First-principles data

wolfram (W) (Im-3m, #229), isolated [111] wire in vacuum, 0.47 nm in diameter,, 3 atoms per repeat
functional: RPBE on rescaled r2SCAN geometries
remark: functionals differ widely on its moments; a lower magnetic state may have been missed
density of states at the Fermi level: 1.92 states/(eV atom)

F⁻-assisted hydrolysis of the Si–N bond in the silicon nitride cluster model Si(NH2)3-NH2 in aqueous solution, 3 further explicit waters, etchant at 1 mol/L, associative path
functional: ωB97M-V/SMD//B3LYP-D4
remark: this method missed its lab check; ωB97M-V's Si-N barriers are far below those from measured etch rates
Gibbs energy barrier at 25 °C (largest rise from the reactants or any minimum reached first): 93.1 kJ/mol
log10 of the Eyring rate per bond in s⁻¹ (25 °C, 1 mol/L of etchant): -3.5
log10 of the second-order Eyring rate constant per bond in L mol⁻¹ s⁻¹ (25 °C, dilute limit): -3.5

gaseous InMe(OH2), name: aqua(methyl)indium
functional: ωB97X-D3(BJ)
In-C distance: 2.247 Å
In-O distance: 2.696 Å
C-In-O angle: 76 degrees

bond scission in adsorbed CCHCHCHCHC to give 2 CHCHC* on Ir(111)
functional: rev-vdW-DF2
C-C distance in the transition state (breaking bond): 2.11 Å
magnitude of the transition state's imaginary frequency (rigid slab): 479 cm-1
net Bader charge on the adsorbate in the transition state: -0.83 e
zero-point correction to the forward barrier: -0.09 eV

bare RuAl(110), surface Ru atom (bonded to 6 Al and 4 Ru, and to 3 C of the adsorbate; 0.3 Å above the adsorbate-free surface's top heavy atom) beside reacted thiophene (rearranged), coverage 1.00 per nm²
functional: RPBE ΔSCF on r2SCAN+rVV10 geometries
remark: its lab check passed, but had no case like this; its calibration, in a metal, may not carry over; other products may be lower
core-level Ru 3d5/2 binding energy (from the Fermi level, calibrated to one measured line): 279.23 eV

aluminum at the coincidence interface joining Rh(111) to bcc Ta(110), most stable site, one solute atom per 0.75 nm², matched at 6:5 surface cells, rotated by 19.5°, Ta strained by -0.4% and -2.4%
functional: r2SCAN meta-GGA
remark: an idealized interface, with no sites tried inside the Ta
shortest Al-Rh distance from the solute: 2.62 Å
Bader charge of the Al solute: 2.08 e
Voronoi volume of the Al solute: 13.7 Å³

surface-bound Ti(CH3C(CH3)O) on Al3Ti (110), Al-terminated
functional: r2SCAN+rVV10//rev-vdW-DF2
remark: the same calculation in rev-vdW-DF2 missed its lab check; may include the slab's own magnetism
formation energy (against Ti(s), CH4(g), H2O(g) and H2(g)): 1.42 eV

the aqueous cleavage of the Sn-O bond of Sn(OH)3-OSi(OH)3 (a cluster model of a silicate of Sn) by OH⁻, 3 further explicit waters, etchant at 1 mol/L, hydrolysis
functional: ωB97M-V/SMD//B3LYP-D4
remark: this method missed its lab check; rough, as its top isn't a saddle; the metal has fewer neighbors than in many solids, so may react far more easily than its film; the metal may hold too few waters; ωB97M-V's barriers on metals are below measured ones; forms with a further bridge, which can be much lower, were left out
Gibbs energy barrier at 25 °C (largest rise from the reactants or any minimum reached first): 38.4 kJ/mol
log10 of the Eyring rate per bond in s⁻¹ (25 °C, 1 mol/L of etchant): 6.1

fluorinated wurtzite ZnO(10-10), with 11.9 F per nm², surface O atom (bonded to 3 Zn, and to Hf of the adsorbate; 1.7 Å below the adsorbate-free surface's top heavy atom) beside reacted HfCl4 (split into Cl3Hf (on F, O and Zn) and Cl (on Zn)), coverage 0.75 per nm²
functional: r2SCAN ΔSCF on r2SCAN+rVV10 geometries
remark: its lab check passed, but had no case like this; the surface is metastable, as it has a lower form; other products may be lower
core-level O 1s binding energy (from the vacuum level of the adsorbate-free surface, calibrated to one measured line): 537.50 eV
core-level O 1s binding-energy shift (relative to the substrate's own line): 0.33 eV
initial-state part of the O 1s shift (relative to the substrate's own line): 0.10 eV
final-state (screening) part of the O 1s shift (relative to the substrate's own line): 0.23 eV

4H-carborundum, Er-for-Si substitution (ErSi), on the 2a site with 4 C neighbours at a mean 1.88 Å, with the pure elements as reservoirs
functional: rev-vdW-DF2 with HSE06 band edges
remark: not converged with the cell's size; the guest's 4f shell is frozen; not checked against measurements
formation energy with Fermi level in mid gap: 3.38 eV
most stable charge with Fermi level in mid gap: -1 e

the 180° domain wall on (010) in polar orthorhombic (Pca21) Hf0.5Zr0.5O2, with the tetragonal pattern kept and the polar layers in register, cations ordered in planes that alternate along c, at -3% biaxial strain across the polar axis
functional: r2SCAN+rVV10
mean bond length of Hf (inside a domain): 2.118 Å
mean bond length of Zr (inside a domain): 2.134 Å
mean bond length of Hf (at the wall): 2.195 Å
mean bond length of Zr (at the wall): 2.206 Å
mean bond length of Hf (at the moving wall's transition state): 2.153 Å
mean bond length of Zr (at the moving wall's transition state): 2.168 Å

amorphous SiO2 surface at a coverage of 4.1 OH per nm², intact adsorbed SiMe3(OEt), coverage 0.69 per nm²
functional: r2SCAN on r2SCAN+rVV10 geometries
remark: one small patch, and a learned potential made the glass; the surface is metastable, as it has a lower form
shift of the vacuum level by the adsorbate (relative to the adsorbate-free surface): -0.25 eV

amorphous InGaZnO4 of low density (5.24 g/cm³), Ga atom (bonded to 4 O; 3.07 Å from the defect) at interstitial H (charge -1; as a hydroxyl; nearest metals In at 2.6 Å, In at 2.6 Å, Ga at 2.7 Å, Ga at 2.8 Å and In at 2.8 Å)
functional: r2SCAN meta-GGA
remark: not checked against measurements; a learned potential made the glass; metals trap two of the electrons, and in HSE06 such forms are almost never as stable as charge +1; without the cell's charged background, about 0.2 eV higher per unit of positive charge; with the core hole its sign may differ
initial-state Ga 1s binding-energy shift (relative to its element's mean in the defect-free film): -0.14 eV
initial-state Ga 1s binding-energy shift (relative to the same atom without the defect): -0.30 eV

NH2/NH-terminated amorphous Si3N4 (4.3 NH2/nm², 4.3 NH/nm²), reaction [C2H3O2]* + TiCl4 → Cl* + [C2H3O2]TiCl3 at a full inhibitor layer of acetic acid (bound by AcOH + NH2* → C2H3O2* + NH3; 4.3 per nm²), less one molecule per cell,, 1.16 nm² cell
functional: HSE06-D3(BJ)//r2SCAN+rVV10
remark: not checked against measurements; its edge-sharing tetrahedra may be unusually reactive; one patch of a glass that a learned potential made; the slab has a lower form
transition-state energy (relative to the separated reactants): 0.62 eV
activation barrier (from the adsorbed state): 2.15 eV
reaction energy (from the separated reactants to the adsorbed products): -0.53 eV
reaction energy (from the separated reactants to the separated products): 0.21 eV

one Cu atom on free-standing monolayer h-BN with a single N vacancy
functional: rev-vdW-DF2 on r2SCAN+rVV10 geometries
remark: not checked against measurements; leaving the opening costs more
barrier to pass through the sheet from where it lands (from above): 2.45 eV
barrier to pass through the sheet from where it lands (from below): 2.45 eV

gaseous PtOBr2, name: dibromooxoplatinum
functional: r2SCAN-D4//ωB97X-D3(BJ)
remark: not checked against measurements
anion vertical detachment energy: 3.61 eV

AlI4 on the γ-TiAl(110) surface terminated by Al
functional: rev-vdW-DF2
shortest bond from adsorbate Al to surface Al: 2.73 Å
shortest bond from adsorbate Al to surface Ti: 2.87 Å
shortest bond from adsorbate I to surface Al: 2.85 Å
shortest bond from adsorbate I to surface Ti: 3.15 Å
longest Al-I bond length within the adsorbate: 2.99 Å

*CH3CHC → *CH2CHC + *H over Rh(211)
functional: harmonic transition-state theory on r2SCAN+rVV10//rev-vdW-DF2
remark: the same calculation in rev-vdW-DF2 missed its lab check on barriers; the slab's lower magnetic state isn't used
log10 of the forward rate constant in s⁻¹ (200 °C): 11.6
log10 of the forward rate constant in s⁻¹ (300 °C): 11.7
log10 of the forward rate constant in s⁻¹ (400 °C): 11.8
log10 of the backward rate constant in s⁻¹ (300 °C, per site at unit coverages): 7.3

gas-phase dissociative ionization e⁻ + Mo(NtBu)2Me → Mo(NtBu)2 + CH3⁺ + 2 e⁻
functional: B2GP-PLYP-D3(BJ)//ωB97X-D3(BJ)
remark: not checked against measurements; a ground state's spin is unsure
thermochemical threshold energy at 0 K: 12.83 eV

C_1/α-Al2O3(0001) (adatom on the bare support)
functional: r2SCAN+rVV10
remark: not checked against measurements
adsorption energy from the free atom (negative if bound): -2.380 eV

Si(111) capped by a monolayer of H, one on each topmost Si, etch step (*Si)2SiCl2 + Cl2(g) → (*Si)SiCl3 + *SiCl (Cl2 breaking the Si-Si back bond; once the site has reacted with 1 HCl), 1.15 nm² cell
functional: ωB97M-V//r2SCAN+rVV10
remark: not checked against measurements
adsorption energy before reaction (negative if bound): -0.20 eV
reaction energy (from the separated reactants to the product, at the best site found): -2.15 eV

wurtzite AlN doped with La (25% of all cation sites), with the dopants restricted to alternating c-planes, stress-free, Al36La12N48 cell
functional: r2SCAN+rVV10
effective coordination number of Al: 3.8
mean bond length of Al: 1.934 Å
effective coordination number of La: 3.9
mean bond length of La: 2.297 Å
effective coordination number of N: 3.3
mean bond length of N: 1.958 Å

amorphous In-Ga-Zn-O (In:Ga:Zn = 2:2:1), Zn atom (neighbours O at 1.92, 1.94, 1.97 and 1.99 Å; nearest metal Ga at 3.16 Å; 2.46 Å from the defect) at interstitial H (charge +1; as a hydroxyl; nearest metals Zn at 2.5 Å, Zn at 2.7 Å, Ga at 2.8 Å, In at 2.8 Å and In at 2.9 Å)
functional: HSE06 on r2SCAN geometries
remark: such values missed their lab check; a learned potential made the glass
quadrupole coupling C_Q of ⁶⁷Zn: -13.1 MHz
field-gradient asymmetry η: 0.77

AlIr (Pm-3m, #221), isolated [111] wire in vacuum, 0.96 nm in diameter,, 28 atoms per repeat, as Al14Ir14
functional: r2SCAN meta-GGA
share of the bulk's bonds lost in the ideal cut (bonds of up to 3.11 Å): 27 %
share of undercoordinated atoms in the ideal cut: 71 %